{"formula": "GeO", "sg": "Imm2", "case": "sheet, 2 layers", "xc": "r2SCAN+rVV10", "computed band gap [eV]": 2.85}
{"formula": "IrNiAg5", "sg": "Cm", "xc": "HSE06", "computed band gap [eV]": 0.00}
{"formula": "Ti2V2C3", "sg": "C2/m", "xc": "PBEsol", "computed band gap [eV]": 0.00}
{"formula": "(010)-oriented Sc₃NO₃ surface", "sg": "P2₁/m", "case": "film 4.7 angstroms in thickness", "xc": "HSE12", "computed band gap [eV]": 3.70}
{"formula": "Rb₂O", "case": "(10-10)-oriented film, slab thickness of about 14 Å", "xc": "HSE12s", "computed band gap [eV]": 0.89}
{"formula": "Li₂BaSiTe₄", "sg": "I-42m", "xc": "HSE06", "computed band gap [eV]": 1.41}
{"formula": "MgZn₂N₂", "sg": "P-3m1", "xc": "LDA", "computed band gap [eV]": 0.37}
{"formula": "K₂TlFeO₄", "sg": "I-4", "xc": "HSE06", "remark": "not the ground state", "computed band gap [eV]": 2.21}
{"formula": "(110)-oriented InGaSb₂ surface", "sg": "Pmc2₁", "case": "film 3.9 angstroms in thickness", "xc": "GW (G0W0@PBEsol)", "computed band gap [eV]": 2.16, "observed": "bulk Ga0.5In0.5Sb (alloy, F-43m): band gap 0.34 eV"}
{"formula": "CsInBr2", "sg": "C2/c", "case": "(001) surface, 6.7 Å film", "xc": "HSE06", "computed band gap [eV]": 3.10}
{"formula": "La₂Ni₃Au₄", "sg": "Fmmm", "xc": "WC", "computed band gap [eV]": 0.00}
{"formula": "(010)-oriented Nb₂W₂Mo surface", "sg": "Fmm2", "case": "film 4.5 angstroms in thickness", "xc": "HISS", "computed band gap [eV]": 0.00}